Computed values

amorphous SiO₂ with 4.1 OH per 100 Å² of surface, reaction [C7H18NO2Si]* + Ru(tmm)(CO)3 → [C7H18NO2Si]Ru(tmm)(CO)2* + CO (Ru(tmm)(CO)3 = tricarbonyl(trimethylenemethane)ruthenium) at a full inhibitor layer of (3-aminopropyl)triethoxysilane (bound by APTES + H* → SiC7H18NO2* + C2H6O; 1.4 per nm²), A = 1.45 nm² per cell by r2SCAN+rVV10 (remark: not checked against measurements; an unconfirmed saddle; one patch of a glass that a learned potential made; other bonds change too; the slab has a lower form) -> E_TS relative to the separated reactants 1.05 eV, energy barrier with respect to the adsorbed state 1.69 eV